Al4 Cr1 Ga2 Ti1 (space group No. 123) | DFT (PBEsol) | cell volume per atom 14.8 Å^3/atom